[r²SCAN+rVV10] Al2SbAs in P-4m2, B on As's site, an ordered alloy: closest boron–aluminum distance, charge state -1 = 2.14 Å, magnitude of the B displacement from its lattice site for defect charge -1 = 0.06 Å